Computed values

RPBE ΔSCF on r2SCAN+rVV10 geometries run on (111) surface of platinum with 25% of its fcc hollows occupied by oxygen in a 2×2 superstructure, Cl atom (bonded to Pt of the surface) of reacted SiMe3Cl (split into C3H9Si (on O) and Cl (on Pt)), adsorption density 0.94 nm⁻² (remark: not checked against measurements; other products may be lower) finished: core-level Cl 2p3/2 binding-energy shift (relative to Cl bonded to Si in gaseous SiMe3Cl, after adding the adsorbate-free surface's work function) = -2.80 eV
PBEsol ΔSCF on r2SCAN+rVV10 geometries run on bare TiSi₂ (001) substrate (C54 phase), Cl atom (in C2H6ClSi; bonded to Si, and to Ti of the surface) of reacted SiMe2Cl2 (split into C2H6ClSi (on Si and Ti) and Cl (on Ti)), adsorption density 0.64 nm⁻² (remark: not checked against measurements; the thin slab distorts; the surface is metastable, as it has a lower form; other products may be lower) finished: core-level Cl 2p3/2 binding-energy shift (relative to Cl bonded to Si in gaseous SiMe2Cl2, after adding the adsorbate-free surface's work function) = -1.96 eV
PBEsol ΔSCF on r2SCAN+rVV10 geometries run on bare (111) slab of bixbyite-phase In₂O₃, Cl atom (bonded to 2 In of the surface) of reacted BCl3 (split into BCl2 (on O) and Cl (on In)), adsorption density 0.56 nm⁻² (remark: not checked against measurements; other products may be lower) finished: Cl 2p3/2 core-level shift (CLS) from the line of Cl bound to B in gas-phase BCl₃ = -3.35 eV
r2SCAN ΔSCF on r2SCAN+rVV10 geometries run on hydroxylated anatase TiO₂(001) at a terminal OH coverage of 4.7 nm⁻², Cl atom (bonded to Al; accepting an H bond from O; one of 3 alike) of intact adsorbed AlCl3, adsorption density 0.78 nm⁻² (remark: not checked against measurements; the real surface's full reconstruction is left out) finished: Cl 2p3/2 core-level shift (CLS) from the line of Cl bound to Al in gas-phase AlCl₃ = -2.06 eV, initial-state term of ΔEB(Cl 2p3/2) relative to Cl attached to Al in AlCl₃ gas = -0.86 eV, final-state contribution to the Cl 2p3/2 core-level shift relative to Cl bonded to Al in gas-phase AlCl₃ = -1.20 eV
r2SCAN ΔSCF on r2SCAN+rVV10 geometries run on clean Au(111) surface, Cl atom (bonded to 3 Au of the surface) of the adsorbed product of the step SiH2Cl2 → SiH2Cl* + Cl*, adsorption density 0.86 nm⁻² (remark: not checked against measurements; the real surface's full reconstruction is left out; the product may have lower forms) finished: Cl 2p3/2 binding energy shift relative to Cl bonded to Si in gas-phase SiH₂Cl₂ (work function of the adsorbate-free surface added) = -3.86 eV, Cl 2p3/2 BE shift, initial-state part (adsorbate-free surface WF added, reference: Cl bonded to Si in gas-phase SiH₂Cl₂) = -0.09 eV, Cl 2p3/2 BE shift due to final-state effects, referenced to Cl bound to Si in SiH₂Cl₂ vapor (WF of the adsorbate-free surface added to the BE) = -3.77 eV
r2SCAN ΔSCF on r2SCAN+rVV10 geometries run on clean Ta(110) surface, Cl atom (in Cl3Hf; bonded to Hf) of the adsorbed product of the step HfCl4 → HfCl3* + Cl*, adsorption density 0.81 nm⁻² (remark: not checked against measurements; the product may have lower forms; a charge-transfer final state, so the main line may lie higher) finished: Cl 2p3/2 binding energy shift relative to Cl bonded to Hf in gas-phase HfCl₄ (work function of the adsorbate-free surface added) = -2.35 eV, Cl 2p3/2 BE shift due to final-state effects, referenced to Cl bound to Hf in HfCl₄ vapor (WF of the adsorbate-free surface added to the BE) = -2.14 eV
PBEsol ΔSCF on r2SCAN+rVV10 geometries run on hydroxylated monoclinic HfO2(-111), with 2.3 terminal OH and 2.3 bridging OH per nm², Cl atom (bonded to Al, and to Hf of the surface) of intact adsorbed AlMeCl2, coverage 0.76 per nm² (remark: not checked against measurements; a bond of the surface opens) finished: core-level Cl 2p3/2 binding-energy shift (relative to Cl bonded to Al in gaseous AlMeCl2) = -2.15 eV
PBEsol ΔSCF on r2SCAN+rVV10 geometries run on pristine (0001) facet of hexagonal-phase La₂O₃, Cl atom (bonded to 2 La of the surface) of reacted SiHCl3 (split into Cl2HSi (on La and O) and Cl (on La)), adsorption density 0.83 nm⁻² (remark: not checked against measurements; other products may be lower; a little less sure, as it converged slowly) finished: Cl 2p3/2 core-level shift (CLS) from the line of Cl bound to Si in gas-phase SiHCl₃ = -4.15 eV